Computed values

Q: What does PBEsol give for KSbTe₂ (space group R3m, No. 160) (in the RbSbTe₂ lattice)?
A: The GH is 13.26 GPa, the Young's modulus (Voigt–Reuss–Hill average) is 33.32 GPa, the single-crystal elastic constant C11 is 43.74 GPa, the single-crystal elastic constant C12 is 13.99 GPa and the single-crystal elastic constant C13 is 12.38 GPa.